Computed values

amorphous gallium zinc oxide with an atomic Ga:Zn ratio of 1:1, O atom (bonded to 1 Ga and 3 Zn; to 4 Zn without the defect; 2.40 Å from the defect) at an O vacancy (charge +2; the missing O was bonded to 2 Ga and 2 Zn; nearest metals Ga at 1.9 Å, Zn at 2.2 Å, Zn at 2.3 Å, Ga at 3.3 Å and Zn at 3.6 Å) by HSE06 on r²SCAN geometries (remark: such values missed their lab check; a learned potential made the glass; includes a lasting rearrangement of the glass) => NQCC C_Q for ¹⁷O -4.74 MHz
amorphous Ga2O3, O atom (bonded to 3 Ga at 1.85 to 1.95 Å) (the 4th highest in coupling of 4 such), defect-free, quenched sample 7 by r2SCAN (remark: such values missed their lab check; a learned potential made the glass) => NQCC C_Q for ¹⁷O 5.27 MHz, EFG asymmetry parameter η 0.33
amorphous gallium zinc oxide with an atomic Ga:Zn ratio of 5:1, O atom (bonded to 2 Ga; to 3 Ga without the defect; 1.61 Å from the defect) at interstitial H (charge +1; as a hydroxyl; nearest metals Ga at 2.3 Å, Ga at 2.4 Å, Ga at 2.5 Å, Ga at 2.6 Å and Ga at 3.4 Å) by r2SCAN (remark: such values missed their lab check; a learned potential made the glass; includes a lasting rearrangement of the glass) => NQCC C_Q for ¹⁷O -4.92 MHz, EFG asymmetry parameter η 0.64
amorphous indium zinc oxide with an atomic In:Zn ratio of 2:1, O atom (bonded to 3 In and 1 Zn at 1.99 to 2.21 Å), quenched, defect-free, sample ID 6 by HSE06 on r²SCAN geometries (remark: such values missed their lab check; a learned potential made the glass) => NQCC C_Q for ¹⁷O -3.22 MHz
In-Ga-Zn oxide (amorphous, 1:2:1 metal atomic ratio), O atom (bonded to 1 In, 1 Ga and 1 Zn; 2.66 Å from the defect) at interstitial H (charge -1; as H on metal; nearest metals In at 1.7 Å, Ga at 2.5 Å, Ga at 3.1 Å, Ga at 3.1 Å and In at 3.2 Å) by LAK on r²SCAN geometries (remark: such values missed their lab check; a learned potential made the glass; usually not the lowest form at this charge) => NQCC C_Q for ¹⁷O 3.96 MHz
amorphous indium gallium oxide with an atomic In:Ga ratio of 1:1, O atom (bonded to 3 In and 1 Ga at 1.89 to 2.59 Å), quenched, defect-free, sample ID 5 by r2SCAN (remark: such values missed their lab check; a learned potential made the glass) => NQCC C_Q for ¹⁷O -3.34 MHz, EFG asymmetry parameter η 0.62
amorphous gallium zinc oxide with an atomic Ga:Zn ratio of 2:1, O atom (bonded to 2 Ga and 1 Zn; 3.03 Å from the defect) at interstitial H (charge -1; as H on metal; nearest metals Ga at 1.6 Å, Zn at 1.8 Å, Zn at 3.0 Å, Ga at 3.4 Å and Ga at 3.4 Å) by LAK on r²SCAN geometries (remark: such values missed their lab check; a learned potential made the glass; usually not the lowest form at this charge) => NQCC C_Q for ¹⁷O 3.02 MHz
amorphous indium gallium oxide with an atomic In:Ga ratio of 1:2, O atom (neighbours Ga at 1.86 Å (which has 4 O), Ga at 1.90 Å (5 O), In at 2.07 Å (5 O); 3.8 Å from the defect) at an O vacancy (charge 0; the missing O was bonded to 1 In and 2 Ga; nearest metals Ga at 1.7 Å, In at 1.8 Å, Ga at 2.4 Å, Ga at 3.4 Å and Ga at 3.4 Å) by LAK on r²SCAN geometries (remark: such values missed their lab check; a learned potential made the glass; it may ionize in a larger cell) => NQCC C_Q for ¹⁷O 4.99 MHz, EFG asymmetry parameter η 0.14
amorphous Ga-Zn oxide (Ga:Zn = 1:5), O atom (bonded to 1 Ga and 3 Zn; 2.62 Å from the defect) at interstitial H (charge -1; as a hydroxyl; nearest metals Zn at 2.3 Å, Zn at 2.4 Å, Zn at 2.5 Å, Ga at 2.5 Å and Zn at 2.7 Å) by LAK on r²SCAN geometries (remark: such values missed their lab check; a learned potential made the glass; metals trap two of the electrons, and in HSE06 such forms are almost never as stable as charge +1; includes a lasting rearrangement of the glass) => NQCC C_Q for ¹⁷O -3.04 MHz
amorphous indium zinc oxide with an atomic In:Zn ratio of 1:5, O atom (bonded to 1 In and 3 Zn at 1.93 to 2.23 Å), quenched, defect-free, sample ID 5 by HSE06 on r²SCAN geometries (remark: such values missed their lab check; a learned potential made the glass) => NQCC C_Q for ¹⁷O 1.97 MHz
In-Ga-Zn oxide (amorphous, 1:3:6 metal atomic ratio), O atom (bonded to 1 Ga and 3 Zn at 1.93 to 2.07 Å), quenched, defect-free, sample ID 7 by HSE06 on r²SCAN geometries (remark: such values missed their lab check; a learned potential made the glass) => NQCC C_Q for ¹⁷O 1.26 MHz
amorphous In2O3 (a-In2O3), O atom (bonded to 4 In; 3.36 Å from the defect) (the lower in coupling of 2 such) at an O vacancy with one H 2.1 Å away (charge -1; as H on metal; the missing O was bonded to 3 In; the metals nearest to the vacant site are In at 1.6 Å, In at 1.8 Å, In at 2.1 Å, In at 3.6 Å and In at 3.8 Å) by HSE06 on r²SCAN geometries (remark: such values missed their lab check; a learned potential made the glass; it may ionize in a larger cell; metals trap two of the electrons, and in HSE06 such forms are almost never as stable as charge +1) => NQCC C_Q for ¹⁷O -2.07 MHz
amorphous indium zinc oxide with an atomic In:Zn ratio of 5:1, O atom (bonded to 3 In and 1 Zn; 3.23 Å from the defect) at interstitial H (charge -1; as a hydroxyl; nearest metals Zn at 2.3 Å, Zn at 2.6 Å, In at 2.7 Å, In at 2.7 Å and In at 3.0 Å) by HSE06 on r²SCAN geometries (remark: such values missed their lab check; a learned potential made the glass; it may ionize in a larger cell; metals trap two of the electrons, and in HSE06 such forms are almost never as stable as charge +1; includes a lasting rearrangement of the glass) => NQCC C_Q for ¹⁷O 2.08 MHz
In-Ga-Zn oxide (amorphous, 2:1:3 metal atomic ratio), O atom (bonded to 3 In and 1 Zn at 1.98 to 2.36 Å), quenched, defect-free, sample ID 4 by HSE06 on r²SCAN geometries (remark: such values missed their lab check; a learned potential made the glass) => NQCC C_Q for ¹⁷O -2.01 MHz
amorphous indium gallium oxide with an atomic In:Ga ratio of 1:5, O atom (bonded to 3 Ga; 2.92 Å from the defect) at interstitial H (charge -1; as a hydroxyl; nearest metals Ga at 2.4 Å, Ga at 2.6 Å, Ga at 2.7 Å, Ga at 2.7 Å and Ga at 2.8 Å) by LAK on r²SCAN geometries (remark: such values missed their lab check; a learned potential made the glass; metals trap two of the electrons, and in HSE06 such forms are almost never as stable as charge +1; the sign means little, as η is near 1) => NQCC C_Q for ¹⁷O -5.09 MHz
amorphous In-Ga-Zn oxide (In:Ga:Zn = 1:3:2), O atom (bonded to 1 In, 1 Ga and 1 Zn; 3.61 Å from the defect) at an O vacancy (charge +2; the missing O was bonded to 3 Ga and 1 Zn; nearest metals Ga at 2.1 Å, Ga at 2.3 Å, Ga at 2.3 Å, Zn at 2.4 Å and Ga at 3.0 Å) by LAK on r²SCAN geometries (remark: such values missed their lab check; a learned potential made the glass) => NQCC C_Q for ¹⁷O 2.40 MHz